Simulation summary

[PET-OMat-S (machine-learned potential)] Fe₆AlSi in P6̄m2, hexagonal: mean atomic volume = 11.7 Å3/atom